First-principles data

Task: estimate the DFT-LDA result for M'-yttrium orthotantalate (started as Pc).
Answer: E − E(P2/c) 0.00 meV per atom